DFT results

We ran PET-OMAD-S (machine-learned potential) on orthorhombic Ba2HfTiRh2As4 (C222) and found that its lowest zone-centre optic mode frequency (negative when imaginary) is 71.71 cm^-1.

We ran DFT (r2SCAN) on tetragonal Ti3MoWAl (I4/mmm) and found that its lowest zone-centre optic mode frequency (negative when imaginary) is 82.21 cm^-1.

We ran HSEsol on cubic Sr2LuFeO6 (Fm-3m) (remark: not the ground state) and found that its lowest zone-centre optic mode frequency (negative when imaginary) is -114.8 cm^-1.

We ran DFT (PBEsol) on L12 Au3Ni and found that its lowest zone-centre optic mode frequency (negative when imaginary) is 91.45 cm^-1, its e-ph coupling constant is 0.125 and its average distance an electron travels between collisions at 300 K is 23.24 nm.

When orthorhombic MoPt2 (Immm) (-2% [010] uniaxial strain) is calculated with DFT (PBEsol), the lowest zone-centre optic mode frequency (negative when imaginary) is 115.9 cm^-1.

When triclinic FeN4 (P-1) (-3% biaxial strain parallel to (001), zero out-of-plane strain) is calculated with PET-OMat-S (machine-learned potential), the lowest zone-centre optic mode frequency (negative when imaginary) is 397.3 cm^-1.

When Cu3Au-type Pd3Sn is calculated with HISS, the lowest zone-centre optic mode frequency (negative when imaginary) is 101.6 cm^-1.

We ran DFT (PBEsol) on orthorhombic AgAuCuSbSe4 (P222) (cell parameters taken from AgAuCuSbTe4) and found that its lowest zone-centre optic mode frequency (negative when imaginary) is -26.14 cm^-1.

When monoclinic Ba2Nb2O7 (C2/m) (P = 16 GPa) is calculated with SevenNet-l3i5 (machine-learned potential), the lowest zone-centre optic mode frequency (negative when imaginary) is 55.66 cm^-1.

When tetragonal Zn2SSe (I-42d) is calculated with DFT (r2SCAN), the lowest zone-centre optic mode frequency (negative when imaginary) is 79.74 cm^-1, the average lattice thermal conductivity at 300 K is 17.94 W/(m K), the κL perpendicular to c at 300 K is 17.48 W/(m K), the c-axis lattice thermal conductivity at 300 K is 18.86 W/(m K) and the lattice thermal conductivity (κxx + κyy + κzz)/3 at 300 K with one isotope per element is 18.94 W/(m K).

We ran DFT (PBEsol) on tetragonal Hf2NbAg (P4/mmm) and found that its lowest zone-centre optic mode frequency (negative when imaginary) is 93.70 cm^-1, its ρab (phonon-limited, 300 K) is 26.97 μΩ-cm, its phonon contribution to the c-axis resistivity at 300 K is 34.23 μΩ-cm, its e-ph coupling constant is 0.649 and its average distance an electron travels between collisions at 300 K is 3.499 nm.

We ran HISS on CaZnSe2 (R-3m) and found that its lowest zone-centre optic mode frequency (negative when imaginary) is 53.23 cm^-1.

When hcp Co (+3% [1-100]/[0001] shear strain) is calculated with DFT (r2SCAN), the lowest zone-centre optic mode frequency (negative when imaginary) is -250.5 cm^-1.

When monoclinic Ca4As2ClBr (P2/m) is calculated with SevenNet-l3i5 (machine-learned potential), the lowest zone-centre optic mode frequency (negative when imaginary) is 52.95 cm^-1.

We ran hybrid DFT (HSE06) on HfNbInC (P-3m1) and found that its lowest zone-centre optic mode frequency (negative when imaginary) is 59.28 cm^-1.

We ran DFT (PBEsol) on monoclinic Ba2LaTaO6 (C2/m) and found that its lowest zone-centre optic mode frequency (negative when imaginary) is 65.46 cm^-1.

When monoclinic AuInTe4 (C2/m) (+3% (001) biaxial strain) is calculated with DFT (r2SCAN) (remark: doubtful: the cell's symmetry or starting geometry may have kept it from a lower structure), the lowest zone-centre optic mode frequency (negative when imaginary) is -65.54 cm^-1.

When tetragonal Na4GaI5 (I4/m) is calculated with MACE-MPA-0 (machine-learned potential), the lowest zone-centre optic mode frequency (negative when imaginary) is 36.34 cm^-1.

We ran hybrid DFT (HSE06) on orthorhombic MoNi5 (Cmmm) (P = 4 GPa) and found that its lowest zone-centre optic mode frequency (negative when imaginary) is 167.6 cm^-1.

We ran HSE06+D3(BJ) on Cu2SiO3 (Cmc21) (+1.6% biaxial strain in the (100) plane) and found that its lowest zone-centre optic mode frequency (negative when imaginary) is 57.66 cm^-1.

We ran DFT (LDA) on monoclinic CoAlSi (P21/m) and found that its lowest zone-centre optic mode frequency (negative when imaginary) is 187.4 cm^-1.

We ran DFT (PBEsol) on Sr2ZnO3 (Immm) and found that its lowest zone-centre optic mode frequency (negative when imaginary) is -93.73 cm^-1.

When rhombohedral Ga4AlN4As (R3m) is calculated with DFT (PBEsol), the lowest zone-centre optic mode frequency (negative when imaginary) is 40.70 cm^-1.

We ran SevenNet-0+D3(BJ) (machine-learned potential) on ZnSiSb2 (I-42d) (+1% biaxial strain in the (100) plane) and found that its lowest zone-centre optic mode frequency (negative when imaginary) is 35.73 cm^-1.

When rhombohedral ZrSn3S8 (R-3m) is calculated with DFT (r2SCAN), the lowest zone-centre optic mode frequency (negative when imaginary) is 25.91 cm^-1.

When In2Al2NP3 (Pmm2) (-1.5% uniaxial strain along [010]) is calculated with DFT (r2SCAN), the lowest zone-centre optic mode frequency (negative when imaginary) is 69.05 cm^-1.

We ran DFT (PBEsol) on monoclinic Au4AgIn (C2/m) (+1.6% [001] uniaxial strain) and found that its lowest zone-centre optic mode frequency (negative when imaginary) is 53.01 cm^-1.

When rhombohedral Cd4Zn3S5Te2 (R3m) (+1% (0001) biaxial strain) is calculated with DFT (PBEsol), the lowest zone-centre optic mode frequency (negative when imaginary) is 17.83 cm^-1.

When tetragonal CaPtAgGe2 (I-4m2) is calculated with hybrid DFT (HSE06), the lowest zone-centre optic mode frequency (negative when imaginary) is 47.80 cm^-1.

When GeSb2Se4 (R-3m) (-2.25% uniaxial strain along [0001]) is calculated with DFT (LDA), the lowest zone-centre optic mode frequency (negative when imaginary) is 46.75 cm^-1.

We ran MACE-MPA-0 (machine-learned potential) on KBiW2O8 (I-4) and found that its lowest zone-centre optic mode frequency (negative when imaginary) is -45.70 cm^-1.

We ran rev-vdW-DF2 on CaSeS (Cmcm) and found that its lowest zone-centre optic mode frequency (negative when imaginary) is -43.96 cm^-1.